Computed values

compound & system & theory & remark & ΔG‡ at 25 °C (maximum rise in G from the reactants or any prior minimum) [kJ/mol] & log₁₀(k_TST/s⁻¹) per bond (25 °C, [etchant] = 1 M) \\
\hline
aqueous cleavage of the Si-O bond of Si(OSiH3)2(O⁻)-OSiH3 (a cluster model of SiO2 in an alkali) by H3PO4 & 3 further explicit waters, etchant at 1 mol/L, associative path & ωB97M-V/SMD//B3LYP-D4 & this method missed its lab check & 53.5 & 3.4 \\